Computed values

crystal & functional & remark & activation enthalpy of diffusion in the [1-210] direction, including any defect formation enthalpy [eV] & activation enthalpy of diffusion in the [10-1-4] direction, including any defect formation enthalpy [eV] & minimum activation energy over directions, referenced to bulk diffusion [eV] & minimum Q$_{gb}$ plus segregation energy, relative to lattice diffusion [eV] \\
\hline
diffusion of H along the (20-21)[1-210] symmetric tilt GB in hcp Ru & DFT (r2SCAN) & this method missed its lab check & 0.10 & 0.87 & -0.42 & -0.67 \\